When the (100) face of radium magnesium fluoride Ra2MgF6 (space group No. 139) (6.1 Å thick film) is calculated with SOGGA (remark: doubtful: it includes the strain energy of another functional's geometry), the E_surf is 0.57 J m⁻².